[HLE17] rhombohedral Al5N2As2Sb [R3m, No. 160] (remark: doubtful): DOS near EF (about ±0.2 eV) = 0.056 states/eV per atom
[DFT-LDA] orthorhombic TaNbMn [Imma, No. 74]: DOS near EF (about ±0.2 eV) = 1.009 states/eV per atom, electron spin polarization in an energy window around EF = 29.01 %, maximum local spin moment = 0.931 μ_B
[DFT-LDA] orthorhombic TaTiSi2 [Pmn21, No. 31], lattice fixed to that of ZrTiSi2: DOS near EF (about ±0.2 eV) = 0.580 states/eV per atom
[LDA (VWN)] cubic LaAu4Pd [F-43m, No. 216]: DOS near EF (about ±0.2 eV) = 0.558 states/eV per atom